Computed values

Compound & Space group & System & Functional & Result \\
\hline
orthorhombic Mo$_{2}$PtCu & No. 25 & - & PBEsol & lowest optical phonon at the zone centre (negative if imaginary) 91.40 cm⁻¹; electron-phonon coupling constant λ 0.380; electrons' mean free path at 300 K 6.379 nm \\
tetragonal ordered Mg$_{0.5}$Zn$_{0.5}$Te & No. 115 & -0.75% biaxial strain in the (001) plane & r2SCAN+D4 & lowest optical phonon at the zone centre (negative if imaginary) 43.41 cm⁻¹; mean electronic relative permittivity 6.236; long-wavelength refractive index (mean over directions) 2.497; birefringence (extraordinary less ordinary index) -0.036 \\